α-cristobalite SiO2(101) with 4.9 single silanols per nm², band of the Si-O stretch of O bonded to Si and Ta (mixed with the motion of the slab's own bonds; one mode per cell) at the reacting site before the step Ta-O-H* + HfCl4 → Ta-O-HfCl3* + HCl (earlier: TaCl5 binds at O-H and loses Cl as HCl, then H2O replaces the grafted group's Cl with OH, releasing HCl (four times)), 1.6 nm² cell by GGA-PBEsol (remark: such values missed their lab check in r2SCAN+rVV10) → ω_harm 1019 cm⁻¹
bare Mo(110), band of the in-plane vibration of H bonded to three Mo (mixed with the up-and-down vibration of H bonded to three Mo; 2 modes per cell) at the reacting site before the step SiH3* → SiH2* + H* (earlier: SiH4 dissociates at its bond to H), 1.1 nm² cell by GGA-PBEsol (remark: such values missed their lab check in r2SCAN+rVV10) → intensity-weighted harmonic frequency ΣI_iω_i/ΣI_i 775 cm⁻¹
clean Si(100)-p(2×2) with buckled dimers, band of the skeletal bend at CH bonded to two C and Hf (the lower in wavenumber of 2 such; 2 modes per cell) at the reacting site after the step HfCp(NMe2)3 → Hf(C5H5)(NMe2)2* + NMe2*, cell covering 1.2 square nanometres by rev-vdW-DF2 (remark: the product may have lower forms) → intensity-weighted harmonic frequency ΣI_iω_i/ΣI_i 600 cm⁻¹
HfO2 [Pca21], C on O's site next to Mg on Hf's site, charge +4, at a 4-fold site of O, C1 symmetry, local vibrational mode: the highest of 4, mainly a stretch of O-C by RPBE at r²SCAN's lattice (remark: its lab check passed, but had no case like this) → harmonic vibrational wavenumber 1462 cm⁻¹